monoclinic Cu2Co2TiSnSe8 (space group C2/m) | PBEsol (remark: doubtful: the cell and its end members may not have kept one structure) | energy relative to the composition-weighted average of CuCoSnSe4 and CuCoTiSe4 in their Imma forms: 9.331 meV/atom